DFT results

band alignment (HSE06, as a correction to r²SCAN) predicts that Sr$_2$MoO$_5$(0 1 1) surface (P1, #1) (remark: a learned potential puts a cut that couldn't be used 0.11 J/m² lower) has a barrier for electrons from GaN by HSE06 of -0.17 eV, a barrier for holes from GaN by HSE06 of 0.47 eV and a limiting barrier from GaN by HSE06 at the most stable face of -0.17 eV.